First-principles data

| Compound | Symmetry | Method | Remark | Result |
|---|---|---|---|---|
| CrAuSe₄ | P2/m | MACE-MPA-0 (machine-learned potential) | - | isotropic shear modulus μ (Hill approximation) 22.53 GPa; E_Hill 57.06 GPa; νH 0.266; polycrystalline longitudinal elastic wave velocity vl 3.268 km/s; vt (polycrystal) 1.845 km/s; θD^el 212.9 K |
| Nb₆AlIn₂C₃ | Cm | PET-MAD-S 1.6 (machine-learned potential) | - | vt (polycrystal) 3.365 km/s; θD^el 448.1 K |
| SrFeN | P4/nmm | MACE-MPA-0 (machine-learned potential) | doubtful: it relaxed to a cell whose proportions differ from the given one's by over 8% | elastic stiffness coefficient c11 118.4 GPa; elastic stiffness coefficient c12 63.45 GPa; elastic stiffness coefficient c13 30.30 GPa; elastic stiffness coefficient c33 126.4 GPa; elastic stiffness coefficient c44 -508.4 GPa |
| TiNbMoSi5 | P4/mmm | r2SCAN meta-GGA | - | cell volume per atom 14.4 Å³/atom |
| Ta₆Ge₂P | P6̄2m | DFT (PBEsol) | without LO-TO splitting | maximum zone-center phonon frequency (no LO-TO splitting) 458 cm^-1 |
| Mg₂Sn₂GeO₈ | C2 | r²SCAN+D3(BJ)-ATM | - | E_form -2.17 eV per atom |
| BaAgIn2Ge | Imm2 | r2SCAN meta-GGA | doubtful: it relaxed to a cell whose proportions differ from the given one's by over 8% | electron-phonon coupling strength λ 0.575; electron mean free path λ (300 K) 7.421 nm |
| SrAg₄In | F4̄3m | rSCAN | - | cell volume per atom 21.4 Å³/atom |